r²SCAN+rVV10 run on hydroxylated m-ZrO2(-111) at a bridging OH coverage of 4.5 nm⁻², surface Zr atom (bonded to 6 O, and to N of the adsorbate; 1.8 Å below the adsorbate-free surface's top heavy atom; one of 2 alike) beside reacted benzotriazole (split into C6H4N3 (on Zr) and H (on O)), areal coverage of 0.75 per square nanometer (remark: other products may be lower) finished: smallest bonded Zr–O distance = 2.06 Å, maximum Zr–O bond length = 2.21 Å, Zr–N bond length to the adsorbate = 2.41 Å